- aluminium (Fm-3m, #225), randomly distributed As_Al substitutional defects, defect-to-lattice-site ratio 2.9:100: PBEsol density of states at the Fermi level 0.41 states/(eV atom)
- Ru54Si36O10 in the amorphous state, melt-quench model: PBEsol (remark: its elements have begun to separate, so it may depend on the cell's size; a learned potential made the glass) density of states at the Fermi level 0.60 states/(eV atom)
- gold dialuminide (Fm-3m, #225), freestanding [100]-oriented nanowire, 0.48 nm in diameter,, Al4Au2 per period, 6 atoms in total: PBEsol + non-self-consistent spin-orbit coupling on rescaled r²SCAN geometries density of states at the Fermi level (broadened, with the Fermi level inside its gap) 0.243 states/(eV atom)
- copper dialuminide (I4/mcm, #140), randomly distributed Ga_Al substitutional defects, 6.2 defects per 100 lattice sites, i.e. 9% of the Al sublattice: r²SCAN on PBEsol geometries density of states at the Fermi level 0.31 states/(eV atom)